Calculated properties

When a supported Pd_4 cluster on bare TiC(100) (lowest-energy structure found, unreacted with the surface) is calculated with r2SCAN+rVV10 (remark: this method missed its lab check; this method wrongly makes the bulk metal magnetic), the formation energy per atom with respect to bulk metal is 0.52 eV.
When an adsorbed molybdenum cluster of 2 atoms on clean monoclinic ZrO2(-111) (lowest-energy structure found, unreacted with the surface) is calculated with rev-vdW-DF2 (remark: the same calculation in r2SCAN+rVV10 missed its lab check), the formation energy per atom with respect to bulk metal is 3.15 eV and the energy released per atom on forming the adsorbed cluster from free gas-phase atoms (positive if exothermic) is 3.61 eV.
When a 2-atom Nb cluster on bare monoclinic HfO2(-111) (lowest form found, unreacted with the surface) is calculated with r2SCAN+rVV10 (remark: this method missed its lab check), the formation energy per atom with respect to bulk metal is 2.76 eV and the energy released per atom on forming the adsorbed cluster from free gas-phase atoms (positive if exothermic) is 4.00 eV.
When a 4-atom ruthenium cluster adsorbed on the α-cristobalite SiO2(101) surface bearing 2.4 trimethylsiloxy and 2.4 OH groups per nm² (lowest-energy structure found, unreacted with the surface) is calculated with rev-vdW-DF2 (remark: the same calculation in r2SCAN+rVV10 missed its lab check; may include a change of the surface itself; an atom lies within the surface; the flat form isn't level), the formation energy per atom with respect to bulk metal is 3.52 eV and the energy released per atom on forming the adsorbed cluster from free gas-phase atoms (positive if exothermic) is 3.64 eV.